Simulation summary

[r2SCAN-D4//ωB97X-D3(BJ)] SnH3(OH)(g) dissociating to SnH3(g) and OH(g) (remark: not checked against measurements): bond dissociation energy at 0 K = 3.70 eV
[PBEsol + defect scattering theory] Ir in Fm-3m, off-center O on the Ir site: residual resistivity in the dilute limit = 5.10 μΩ cm per at.%
[r2SCAN-D4//ωB97X-D3(BJ)] gaseous c-C3F6O, name: hexafluoropropylene oxide (remark: this method's mean absolute error is over its lab check's limit): vertical ionization energy = 12.10 eV
[ωB97X-D3(BJ)] reactant complex of the gas-phase reaction CoCp(CO) + Si(OH)(OSiH3)3 → CoH(OSi(OSiH3)3)Cp(CO), triplet; second reactant: a molecular model of a lone silanol; surface modeled: silica: entropy at 298 K and 1 bar relative to the separated reactants = -203.6 J/(mol K), Co-Si distance (additional bond between the two reactants) = 2.95 Å, Co-Si Mayer bond order (additional bond between the two reactants) = 0.17, Co-H distance (additional bond between the two reactants) = 1.90 Å, Co-H Mayer bond order (additional bond between the two reactants) = 0.17, total Hirshfeld charge on the first reactant's atoms = -0.13 e